Computed values

r²SCAN+rVV10 run on rutile phase of TiO2, (110) film strained 50% of the way to the lattice of MoO2, space group Imma (remark: not checked against measurements) finished: calculated band gap = 2.33 eV
HSE06 on r²SCAN+rVV10 geometries run on trilayer MoS2–WS2–WS2 stacked AbA–CaC–AbA from the bottom up, sites lettered from the bottom, anions in capitals, strained to a common lattice (remark: not checked against measurements) finished: calculated band gap = 1.46 eV
HSE06 on r²SCAN+rVV10 geometries run on wurtzite-structure Al0.75Sc0.25N with 8.33% of its cation sites occupied by B, (0001) film at 0% biaxial strain, one quasi-random Al32Sc12B4N48 cell, uniform polarization reversal through the layered hexagonal structure finished: calculated band gap (at the transition state) = 2.98 eV
HSE06 on r²SCAN+rVV10 geometries run on P42/nmc-phase HfO2 whose cation sites are 6.25% La and whose O sites are 1.56% vacant, the vacancies compensating the dopant, clamped to the polar phase's (111) plane at +2% biaxial strain, in its own lowest orientation, one quasi-random Hf30La2O63 cell (remark: not checked against measurements; the tetragonal cell is distorted, and is tetragonal only on average) finished: calculated band gap (counting any defect levels) = 5.82 eV